{"compound": "Ca4O5Zn", "space_group": "#79", "method": "PBEsol", "G_VRH [GPa]": 66.73, "Young's modulus (Voigt–Reuss–Hill average) [GPa]": 167.7, "c11 [GPa]": 211.9, "c12 [GPa]": 92.14, "c13 [GPa]": 62.58}
{"compound": "Br2Cl4Cs2Se", "space_group": "#139", "system": "+1.5% biaxial strain in the (001) plane", "method": "PBEsol", "remark": "without LO-TO splitting", "ω_max(Γ) [1/cm]": 261}